## Ti4Cr2C3N3 (P3m1), neutral Ti-on-Cr antisite (next to 3 C and 3 N), 48-atom cell
DFT (r2SCAN) results
density of states within about 0.4 eV of the Fermi level: 0.214 states/eV per atom
spin polarisation near the Fermi level: -24.15 %
net spin moment of the cell: 16.34 μB
largest spin moment on one atom: 2.428 μB

## Ir3Mn(111) surface (Pm-3m, No. 221), 4.4 Å thin film
MACE-MPA-0 (machine-learned potential) results
surface energy: 2.38 J/m2

## TlFr4Br5(110) surface (I4, No. 79), 16.0 Å thin film
hybrid DFT (HSE06) results
remark: doubtful: it includes the strain energy of another functional's geometry
surface energy: 0.12 J/m2

## VNbO5(010) surface (P2_1/m, No. 11), 3.7 Å thin film
hybrid DFT (HSE06) results
calculated smallest direct gap: 3.902 eV

## InSr2 (P31m, No. 157)
DFT (r2SCAN) results
lattice constant a: 9.490 Å
lattice constant c: 4.665 Å

## InPdPtLa(11-20) surface (R3m, No. 160), 9.2 Å thin film
hybrid DFT (HSE06) results
work function: 3.81 eV

## SrPd2Sb (Pnma)
DFT (LDA) results
density of states within about 0.4 eV of the Fermi level: 0.335 states/eV per atom

## GaZnAgTe3(010) surface (Cm, No. 8), 8.7 Å thin film
MACE-MPA-0+D3(BJ) (machine-learned potential) results
surface energy: 0.38 J/m2

## SiSbSe3 (R-3, No. 148)
HSE06+D3 results
calculated band gap: 1.14 eV

## NbPtCu (P-6m2)
DFT (r2SCAN) results
formation energy: -0.43 eV/atom

## nickel orthovanadate (Ni3V2O8) (Cmce, No. 64), Ti_V, 1 in every 4 substituted
vdW-DF2 results
net spin moment of the cell: 11 μB
largest spin moment on one atom: 1.495 μB

## NiZnAl4 (Fddd), Sn substituting for Al, 1 in 16
DFT (PBEsol) results
substitution energy: 0.33 eV

## NiCoSrP2 (I-4m2, No. 119), neutral V_Ni, periodic cell with 25 atoms
DFT (r2SCAN) results
density of states within about 0.4 eV of the Fermi level: 0.545 states/eV per atom
spin polarisation near the Fermi level: -1.17 %
net spin moment of the cell: 6.369 μB
largest spin moment on one atom: 1.154 μB

## TiBaH4(11-20) surface (R-3m, No. 166), 5.2 Å thin film
DFT (PBEsol) results
calculated band gap: 0.00 eV

## Sn2Ag2La (I4/mmm, No. 139), neutral Sn_Ag, supercell size: 25 atoms, reference: pure elements
hybrid DFT (HSE06) results
remark: doubtful: it includes the strain energy of another functional's geometry
formation energy: 1.25 eV

## BaCu2InSe3S (Cm)
N12 results
formation energy: -0.64 eV/atom